B₂PAs [P-4m2, #115], pressure: 12 GPa by DFT-PBEsol → V/N 12 Å³/atom
BeMg₂Zn₂Te₅ [R3m, #160], -2.4% strain applied along the [1-100] axis by PET-OMAD-S+D3(BJ) (machine-learned potential) → V/N 27 Å³/atom
KNaZn₂P₂ [P-3m1, #164] by PET-OMat-S (machine-learned potential) → V/N 23 Å³/atom
Li₄AgCl₅ [R3m, #160] by PET-OMat-S (machine-learned potential) → V/N 22 Å³/atom
NaP3 [I4/mcm] by r2SCAN+D3(BJ)-ATM → V/N 25 Å³/atom
RbLi₂YCl₆ [R-3, #148], pressure: 4 GPa by MACE-MPA-0+D3(BJ) (machine-learned potential) → V/N 24 Å³/atom
MgBe5S2Te4 [P3m1] by DFT-r2SCAN → V/N 21 Å³/atom
2H-niobium(IV) sulfide [P6₃/mmc, #194], +1% strain applied along the [11-20] axis by r2SCAN+D3(BJ) → V/N 19 Å³/atom